Calculated properties

Q: What does rev-vdW-DF2//r2SCAN+rVV10 give for the reaction N-H* + MoOCl4 → N-MoCl4(OH)* on TiN(111) surface with 1 ML of NH at the lattice positions of the next N layer (lateral cell area: 0.93 nm²) (remark: r2SCAN+rVV10 missed its lab check on barriers; crowded by its periodic images; the adsorbed molecule is an ion)?
A: The activation barrier from the adsorbed state is 1.53 eV.

Q: What does transition-state theory on HSE06-D3(BJ)//r2SCAN+rVV10 give for the reaction C6H4N3* + H* → benzotriazole at a full inhibitor layer of benzotriazole (bound by benzotriazole + OH* → C6H4N3* + H2O; 4.2 per nm²) on a-HfO₂ with a surface OH coverage of 6.7 per nm² (lateral cell area: 1.19 nm²) (remark: r2SCAN+rVV10 missed its lab check on layers' densities and losses; one patch of a glass that a learned potential made; the loss may only thin the layer)?
A: The log10 of the net turnover frequency in s⁻¹ at 150 °C, neglecting competing reactions is 3.2, the log10 of the net turnover frequency in s⁻¹ at 250 °C, neglecting competing reactions is 5.9, the log10 of the net turnover frequency in s⁻¹ at 350 °C, neglecting competing reactions is 7.6 and the log10 of the net turnover frequency in s⁻¹ at 450 °C, neglecting competing reactions is 8.8.